DFT results

Compound; Functional; Remark; Electronic energy change of the reaction, ΔE [eV]; ΔG at 200 °C with each gas at 1 bar [eV]; ΔG at 300 °C with each gas at 1 bar [eV]; ΔG at 400 °C with each gas at 1 bar [eV]
reaction Cu(P(CH3)3)Cp(g) + 1/3 (CH3)2NNH2(g) → Cu(s) + CpH(g) + P(CH3)3(g) + 1/3 CH3NCH2(g) + 1/6 N2(g); r2SCAN+rVV10//rev-vdW-DF2; this method missed its lab check, putting depositions too far uphill; -0.07; -0.95; -1.11; -1.26